Calculated properties

- the aqueous oxidation of the Si-Si bond of SiF-Si across the dimer of a nine-atom cage cut from Si(100) and capped with H (a cluster model of silicon) by HO2⁻, 3 further explicit waters, etchant at 1 mol/L, multistep oxidation: ωB97M-V/C-PCM//B3LYP-D4 (remark: this method missed its lab check; no saddle was found, so a constrained structure stands in for it) ΔG of TS1 for Si-O bond formation at 25 °C with respect to the separate reactants 32.9 kJ/mol
- α-PdCl2(110) slab, reaction Pd* + 2 Cl* + 2 H2(g) → Pd vacancy + PdH2(g) + 2 HCl(g) at a top Pd atom (originally bonded to 4 Cl), 1.55 nm² surface cell: r2SCAN+rVV10 (remark: this method missed its lab check on which materials etch) overall reaction energy per removed atom 5.70 eV
- bixbyite In2O3, Rh_In, In site, CN = 6 (O), d_avg = 2.18 Å, M = 2 μB (q = +2), 1 μB (q = +1): DFT-r2SCAN (remark: the host also self-traps holes; such energies were too low in their lab check) vertical photoionisation energy for hole release from charge state +2 0.71 eV
- Ni(C2H4)Cl adsorbed on Al-terminated NiAl(100): rev-vdW-DF2 (remark: this method missed its lab check) ΔE_f [Ni(s), CH4(g), HCl(g), H2(g) reference] -1.43 eV
- amorphous oxide with a metal composition of In:Ga:Zn = 1:3:6, O atom (bonded to 2 Ga and 1 Zn; 2.85 Å from the defect) at interstitial H (charge -1; as a hydroxyl; nearest metals Zn at 2.4 Å, Ga at 2.4 Å, Zn at 2.5 Å, Zn at 2.6 Å and Ga at 2.6 Å): DFT-r2SCAN (remark: such values missed their lab check; a learned potential made the glass; metals trap two of the electrons, and in HSE06 such forms are almost never as stable as charge +1; includes a lasting rearrangement of the glass; the sign means little, as η is near 1) C_Q(¹⁷O) -4.37 MHz, asymmetry η_Q of the quadrupole coupling tensor 1
- bare Rh(111), ordered monolayer of the carboxylic acid C7H6O2 (R-COOH → RCOO* + ½ H2, R = phenyl), 4.02 molecules per nm², 2 per cell: rev-vdW-DF2 (remark: this kind of calculation missed its lab check; such tilts were far too large) tail tilt ⟨θ⟩ from the surface normal 11 deg
- amorphous In-Ga-Zn oxide (In:Ga:Zn = 3:1:1), O atom (of a hydroxyl; neighbours In at 2.17 Å (which has 6 O), In at 2.18 Å (6 O); H at 0.979 Å; 0.98 Å from the defect) at interstitial H (charge -1; as a hydroxyl; nearest metals Ga at 2.6 Å, Ga at 2.7 Å, In at 2.7 Å, In at 2.8 Å and In at 3.2 Å): HSE06 ΔSCF on r2SCAN geometries (remark: a learned potential made the glass; metals trap two of the electrons, and in HSE06 such forms are almost never as stable as charge +1; without the cell's charged background, about 0.2 eV higher per unit of positive charge) core-electron binding energy shift ΔCEBE of O 1s from the O mean in the defect-free film 0.30 eV
- fluorinated ZnO(10-10) (wurtzite) with F at 11.9 per nm², Cl atom (in Cl4Ta; bonded to Ta; one of 2 alike) of reacted TaCl5 (split into Cl4Ta (on F, O and Zn) and Cl (on Zn)), coverage 0.75 × 10¹⁴ cm⁻²: PBEsol ΔSCF on r2SCAN+rVV10 geometries (remark: its lab check passed, but had no case like this; the surface is metastable, as it has a lower form; other products may be lower) Cl 2p3/2 core-level binding energy (CLBE, from the surface's pre-adsorption vacuum level, aligned to one measured peak) 205.62 eV
- gas-phase dissociation CoH(iPr-amd)⁻ → CoH⁻ + iPr-amd, iPr-amd: N,N'-diisopropylacetamidinato: ωB97M-V//ωB97X-D3(BJ) (remark: not checked against measurements; a ground state's spin is unsure) dissociation energy (T = 0 K) 3.68 eV
- amorphous Ga-Zn oxide (Ga:Zn = 5:1), O atom (bonded to 2 Ga and 1 Zn; 2.20 Å from the defect) at an O vacancy (charge 0; the missing O was bonded to 3 Ga; nearest metals Ga at 1.6 Å, Ga at 1.7 Å, Ga at 2.1 Å, Zn at 2.8 Å and Ga at 3.0 Å): LAK on r2SCAN geometries (remark: such values missed their lab check; a learned potential made the glass) C_Q(¹⁷O) 4.25 MHz
- 4H-SiC (P63mc), Ga on Si's site next to P on Si's site, 4H polytype, charge 0, Cs symmetry: DFT-r2SCAN mean separation of the defect's phosphorus atom from 4 neighbouring carbon atoms 1.815 Å, net spin magnetic moment 0 μB
- 2H-AlN, Ge_Al–Ge_Al center, charge +1, spin 1/2, about Cs symmetry, nucleus: Al with 4 N at 1.87 to 1.89 Å, 3.17 Å from the atom with the most spin, mean of 2 alike: DFT-HSE06 (remark: this charge is never the stable one) quadrupole coupling constant C_Q(²⁷Al) -2.54 MHz, asymmetry of the EFG tensor 0.43, local spin population from Voronoi analysis 0.004 electrons, atomic s spin population ρ_s (PAW sphere) -0.001 electrons, PAW-sphere p spin population of the atom -0.001 electrons
- amorphous In-Ga-Zn oxide (In:Ga:Zn = 3:2:1), O atom (bonded to 3 Ga; 2.89 Å from the defect) at an O vacancy holding one H (charge -1; as H on metal; the missing O was bonded to 2 In and 1 Ga; nearest metals In at 1.9 Å, In at 2.1 Å, Ga at 2.4 Å, Ga at 3.3 Å and Ga at 3.4 Å): DFT-r2SCAN (remark: such values missed their lab check; a learned potential made the glass; it may ionize in a larger cell; metals trap two of the electrons, and in HSE06 such forms are almost never as stable as charge +1) C_Q(¹⁷O) 5.13 MHz, asymmetry η_Q of the quadrupole coupling tensor 0.31
- N on O's site with added H near the interface of amorphous Al2O3 on β-Ga2O3(-201), 5.9 Å on the β-Ga2O3 side of interface 1: DFT-HSE06 (remark: one site in one model; its depth differs with its charge; not checked against measurements) binding energy E_b referenced to an isolated H atom, positive for a bound state, with the defect charge unchanged at +1 4.43 eV, binding energy E_b referenced to an isolated H atom, positive for a bound state, with the defect charge unchanged at 0 4.26 eV, binding energy (positive if bound) relative to a free H atom (Fermi level at the VBM of β-Ga2O3) 4.43 eV, binding energy (positive if bound) relative to a free H atom (Fermi level at mid-gap of β-Ga2O3) 3.84 eV, binding energy (positive if bound) relative to a free H atom (Fermi level at the CBM of β-Ga2O3) 1.74 eV
- aqueous cleavage of the Si-Si bond of SiHF-Si on an edge of a ten-atom cage cut from silicon and capped with H, as on a (100) face (a cluster model of silicon) by acid hydrolysis with H3O⁺, explicit solvation by 3 further H2O, 1 mol dm⁻³ etchant, by an associative mechanism: ωB97M-V/C-PCM//B3LYP-D4 (remark: this method missed its lab check; the change with temperature is unreliable; probably too high, as the hydronium must stay beside the bond) log10 of the per-bond transition state theory rate in s⁻¹ at 80 °C in 1 M etchant -16.0, log10 of the per-bond transition state theory rate in s⁻¹ at 160 °C in 1 M etchant -12.8
- amorphous oxide with a metal composition of In:Ga:Zn = 1:1:2, O atom (bonded to 1 In, 1 Ga and 1 Zn at 1.88 to 2.14 Å), quenched, defect-free, sample ID 8: LAK on r2SCAN geometries (remark: such values missed their lab check; a learned potential made the glass) C_Q(¹⁷O) 3.24 MHz